{"formula": "C15 LaNi2", "sg": "Fd-3m", "case": "Zn_Ni, 1 out of 16", "xc": "PBE", "remark": "doubtful", "substitution energy [eV]": 0.3}
{"formula": "rhombohedral PbCdSeTe", "sg": "R3m", "case": "Sb_Te, 1 out of 7", "xc": "PBE", "substitution energy [eV]": 1.2}
{"formula": "MoReS2Te2", "sg": "Imm2", "case": "Nb substituting for Mo, 1 in 4", "xc": "r2SCAN+D3(BJ)-ATM", "remark": "doubtful: it includes the strain energy of another functional's geometry", "substitution energy [eV]": -0.5}
{"formula": "Hg2STe", "sg": "R3m", "case": "Sb substituting for S, 1 in 7", "xc": "r2SCAN", "substitution energy [eV]": 0.7}
{"formula": "HfTiZr2O8", "sg": "C222", "case": "Y substituting for Zr, 1 in 6", "xc": "PBEsol", "substitution energy [eV]": 2.6}
{"formula": "trigonal HfZrS4", "sg": "P-3m1", "case": "P_S (next to 3 Hf), (0001)-oriented, in-plane biaxial strain of +1.5%, 1 of 16 sites doped", "xc": "LDA", "remark": "doubtful: it includes the strain energy of another functional's geometry", "substitution energy [eV]": 2.7}
{"formula": "C15 CaPt2", "sg": "Fd-3m", "case": "In_Pt, 1 out of 16", "xc": "PBE", "substitution energy [eV]": 0.5}
{"formula": "trigonal Cr5P4I4", "sg": "P3m1", "case": "Te_I (3-fold site), 1 out of 8", "xc": "PBEsol", "substitution energy [eV]": 0.6}
{"formula": "tetragonal KNb4O5F", "sg": "P4/mmm", "case": "N_O (4-fold site), 1 out of 15", "xc": "MACE-MPA-0 (machine-learned potential)", "substitution energy [eV]": 2.7}
{"formula": "4H-SiC", "sg": "P6_3mc", "case": "N_C (site 1 of 2), 1 out of 16", "xc": "PBEsol", "remark": "doubtful", "substitution energy [eV]": -0.3}
{"formula": "orthorhombic ZrTiSi2", "sg": "Pmn2_1", "case": "Ga_Si (next to 2 Si, 3 Ti and 4 Zr), 1 out of 16", "xc": "PBEsol", "substitution energy [eV]": 0.6}
{"formula": "ZrGeO4", "sg": "F222", "case": "As substituting for O (3-fold site), under +1.5% of biaxial strain in the (110) plane (on the ordered crystal's own axes), 1 in 20", "xc": "LDA", "substitution energy [eV]": 7.4}
{"formula": "monoclinic SiGe", "sg": "P2/m", "case": "C_Ge (next to 1 Ge and 3 Si), 1 out of 12", "xc": "PBE", "substitution energy [eV]": 1.9}
{"formula": "Mo2STe3", "sg": "P3m1", "case": "P substituting for S, 1 in 4", "xc": "LDA", "substitution energy [eV]": 1.4}
{"formula": "rock-salt ZnO", "case": "Li_Zn, 1 out of 16", "xc": "PET-OMat-S (machine-learned potential)", "substitution energy [eV]": -0.9}
{"formula": "SnS2", "sg": "I41/amd", "case": "Sb substituting for Sn, 1 in 8", "xc": "PBE", "substitution energy [eV]": 0.9}
{"formula": "WNbSi4", "sg": "C2/m", "case": "Re substituting for Nb, 1 in 6", "xc": "PBE", "substitution energy [eV]": 0.2}
{"formula": "orthorhombic Ge2Si5", "sg": "Imm2", "case": "P_Ge (site 4 of 4), 1 out of 8", "xc": "MACE-MPA-0 (machine-learned potential)", "substitution energy [eV]": -0.2}
{"formula": "cubic VCoSi", "sg": "F-43m", "case": "As_Si, 1 out of 8", "xc": "PET-OMAD-S (machine-learned potential)", "substitution energy [eV]": 0.1}
{"formula": "rock-salt PbSe", "case": "Bi_Pb, 1 out of 16", "xc": "r2SCAN", "remark": "doubtful", "substitution energy [eV]": 1.2}
{"formula": "tetragonal La2AuAgSb4", "sg": "P-4m2", "case": "Cu_Ag, 1 out of 4", "xc": "PBEsol", "substitution energy [eV]": 0.2}
{"formula": "K2CaC2O6", "sg": "R-3m", "case": "Sr substituting for K, 1 in 8", "xc": "LDA", "substitution energy [eV]": 0.5}
{"formula": "trigonal NbWSe3Te", "sg": "P3m1", "case": "Ta_W, 1 out of 4", "xc": "PBE", "remark": "doubtful: it includes the strain energy of another functional's geometry", "substitution energy [eV]": -1.1}
{"formula": "Heusler LiPd2Ge", "sg": "Fm-3m", "case": "Au_Pd, 1 out of 16", "xc": "r2SCAN", "substitution energy [eV]": 0.7}